First-principles data

Mg$_2$SiO$_4$ (Fd-3m), neutral vacancy on the Mg sublattice (V$_{Mg}$), 56-atom supercell | PBE | average displacement of first-nearest-neighbor atoms away from the defect site 0.100 Å | largest atomic shift in the host crystal 0.144 Å
GeSb$_2$Se$_4$ (R3m) | rev-vdW-DF2 | lattice constant a 4.014 Å | lattice constant c 39.14 Å | volumetric mass density 5.763 g/cm³ | average nearest-neighbour interatomic distance 2.782 Å | mean layer spacing 13.05 Å